Calculations on the reaction CH2CHC(O)CHCHCCH* + O* → CHCHC(O)CHCHCCH* + OH* on Mo(110) with r2SCAN+rVV10//rev-vdW-DF2 (remark: not checked against measurements) yield a ΔEr (each adsorbed species calculated separately) of 0.50 eV.

With r2SCAN+rVV10, we obtain for the reaction Hf(NMe2)4 → C8H23HfN4* + H* (by C-H scission; Hf(NMe2)4 = tetrakis(dimethylamido)hafnium) at a full inhibitor layer of diethyl sulfide (bound by Et2S → C2H5S* + C2H5*; 2.5 per nm²), less one molecule per cell, on bare Ru(0001) slab (1.57 nm² surface unit cell) (remark: not checked against measurements; no path to this product was searched; the inhibitors move aside, over an unknown barrier) an energy change of reaction from isolated reactants to adsorbed products of -2.01 eV.

With r2SCAN+rVV10//rev-vdW-DF2, we obtain for cyclo[C(CHCH)CHCHCHCH]* + * → cyclo[C(CHC)CHCHCHCH]* + H* over Rh(111) (remark: not checked against measurements; the slab's lower magnetic state isn't used) a ΔEr (each adsorbed species calculated separately) of -0.05 eV.

Calculations on the reaction SnH3* → SnH* + H2(g) (elimination from an adsorbed fragment; the group's H leaves with one of its own H atoms) at two bonded surface atoms (Si-SnH3 and Si-H) on hydrogen-passivated silicon (110) surface outside the reaction site (surface cell area 1.25 nm²) with RPBE//r2SCAN+rVV10 (remark: not checked against measurements; the surface rearranged as it relaxed) yield a ΔE_rxn (separated products) of 0.28 eV, a surface reaction energy excluding product desorption of 0.30 eV and a desorption energy of the gaseous product of -0.02 eV.

With optB88-vdW//r2SCAN+rVV10, we obtain for the reaction O-H* + Ti(NMe2)4 → O-Ti(NMe2)3* + HNMe2 (Ti(NMe2)4 = tetrakis(dimethylamido)titanium) at a full inhibitor layer of bis(dimethylamino)dimethylsilane (bound by SiMe2(NMe2)2 + H* → SiC4H12N* + C2H7N; 2.1 per nm²) on amorphous SiO2 with 4.1×10¹⁴ OH/cm² (1.45 nm² surface unit cell) (remark: not checked against measurements; one patch of a glass that a learned potential made; the slab has a lower form) an energy change of reaction from isolated reactants to adsorbed products of -0.80 eV and a net reaction energy with reactants and products at infinite separation of -0.76 eV.